First-principles data

At the DFT-r2SCAN level, the 197Au Mössbauer spectrum of La4AuGa3 (Pmm2) shows a quadrupole splitting (Au) of 2.19 mm/s, a field gradient Vzz (Au) of 19.9 ×10²¹ V/m² and a field gradient's asymmetry (Au) of 0.46.

According to DFT-r2SCAN, the 197Au Mössbauer effect in cubic AcAu3Sc4O12 (Im-3) has a quadrupole splitting (Au) of 0.86 mm/s, a field gradient Vzz (Au) of 7.54 ×10²¹ V/m² and a field gradient's asymmetry (Au) of 0.67.